gaseous Mo(cod)(CO)4 (name: tetracarbonyl(1,5-cyclooctadiene)molybdenum) was studied in binary-encounter-Bethe (BEB) theory on Hartree-Fock orbitals with an ωB97M-V threshold (remark: not checked against measurements; Hartree-Fock's electronic state may differ from DFT's), where its peak total electron-impact ionisation cross-section equals 33.8 Å² and its position of the maximum in the electron ionisation cross-section equals 82 eV.